Computed values

When Nb5B6 (Cmmm) (with the a axis shorter than b) is calculated with PBEsol (remark: not checked against measurements), the product of bulk resistivity and electron mean free path for current along a, with constant mean free path is 11.4 ×10⁻¹⁶ Ω m², the ρ₀λ product along b (constant mean free path approximation) is 12.1 ×10⁻¹⁶ Ω m², the ρλ along the c axis at constant λ is 13.7 ×10⁻¹⁶ Ω m² and the direction-averaged ρ₀λ product (constant mean free path approximation) is 12.3 ×10⁻¹⁶ Ω m².